Calculated properties

Within HSE06, AlSiTe (space group R-3m) is found to have a calculated E<sub>gap</sub> of 1.7 eV.

Co<sub>2</sub>TaSbO<sub>6</sub> (space group P-3, #147) was studied in r2SCAN+U+rVV10, where its calculated E<sub>gap</sub> equals 2.7 eV.

GaAl4P5 (space group Cmc21) was studied in HSE06, where its calculated E<sub>gap</sub> equals 2.5 eV.

AlRhF<sub>6</sub> (space group R-3, #148) was studied in HSE06, where its calculated E<sub>gap</sub> equals 4.4 eV.

Tl<sub>3</sub>HgCdTa<sub>3</sub>O<sub>14</sub> (space group C2/c, #15) was studied in DD-RSH-CAM with spin-orbit coupling, where its calculated E<sub>gap</sub> equals 2.4 eV.

Gd<sub>2</sub>Ni<sub>2</sub>O<sub>7</sub> (space group Fd-3m, #227) was studied in HSE06, where its calculated E<sub>gap</sub> equals 1.6 eV.

B<sub>2</sub>SO<sub>6</sub> (space group P2<sub>1</sub>/c, #14) was studied in HSE06, where its calculated E<sub>gap</sub> equals 8.8 eV.

Within HSE06, strontium bromide (space group P-3m1, #164) is found to have a calculated E<sub>gap</sub> of 5.5 eV.

Within HSE06, Bi<sub>2</sub>ZnO<sub>4</sub> (space group Pnma, #62) is found to have a calculated E<sub>gap</sub> of 3.2 eV.

InN (space group P4/nmm) was studied in r2SCAN+rVV10, where its calculated E<sub>gap</sub> equals 0.0 eV. When InN (phase not stated) is measured, the band gap is 0.7 eV (298 K, low doping, approximate).

TiWSiO<sub>7</sub> (space group P2<sub>1</sub>, #4) was studied in r²SCAN, where its calculated E<sub>gap</sub> equals 3.4 eV.

Sr<sub>2</sub>Ga<sub>2</sub>O<sub>5</sub> (space group P2<sub>1</sub>/c, #14) was studied in r²SCAN, where its calculated E<sub>gap</sub> equals 3.5 eV.

Within r²SCAN, eulytite-type BGO is found to have a calculated E<sub>gap</sub> of 4.2 eV. In the lab, it shows a band gap of 4.1 eV (eulytite, 298 K, approximate value).

KNbS<sub>2</sub> (space group P6<sub>3</sub>/mmc, #194) was studied in HSE06, where its calculated E<sub>gap</sub> equals 1.1 eV.

Within HSE06, Nd2MgZnSb2O2 (space group P-4m2) (remark: 4f levels left out) is found to have a calculated E<sub>gap</sub> of 1.1 eV.

Bi<sub>2</sub>MoO<sub>6</sub> (space group P-42<sub>1</sub>m, #113) was studied in r2SCAN+rVV10, where its calculated E<sub>gap</sub> equals 2.0 eV. Experiment gives Bi2MoO6 (Pca21) a band gap of 2.6 eV (photocatalyst sample).

LaY<sub>2</sub>N<sub>3</sub> (space group P6<sub>1</sub>, #169) was studied in HSE06, where its calculated E<sub>gap</sub> equals 1.9 eV.

TiAlBiPbO6 (space group R3m) was studied in HSE06, where its calculated E<sub>gap</sub> equals 3.8 eV.

Sc<sub>2</sub>GaAlTe<sub>6</sub> (space group Cm, #8) was studied in r²SCAN, where its calculated E<sub>gap</sub> equals 0.6 eV.

Within HSE06, WMoTe<sub>4</sub> (space group P-6m2, #187) is found to have a calculated E<sub>gap</sub> of 1.2 eV.

Within rev-vdW-DF2, Cs3Li2MgPSeS (space group Pmn21) is found to have a calculated E<sub>gap</sub> of 1.6 eV.

Th7GdLaPb7Cl48 (space group P3) was studied in HSE06, where its calculated E<sub>gap</sub> equals 4.7 eV.

FeSn(BO3)2 (space group R-3) was studied in r²SCAN, where its calculated E<sub>gap</sub> equals 1.1 eV.

Rb(HNO<sub>3</sub>)<sub>2</sub>(NO<sub>3</sub>) (space group P1, #1) was studied in HSE06, where its calculated E<sub>gap</sub> equals 4.8 eV.